Simulation summary

crystal  symmetry  functional  colour CIELAB (L*)  colour CIELAB (a*)  colour CIELAB (b*)  colour CIELAB (C*)
Y2Pt3GaSn4  P-4m2  r2SCAN  78  0.00  1  1
VMoGaC  P-6m2  r2SCAN  74  -1  -4  4